{"formula": "TiBr2", "case": "sheet", "xc": "DFT-LDA", "hole effective mass m_h* harmonically averaged over directions [mₑ]": 1.519}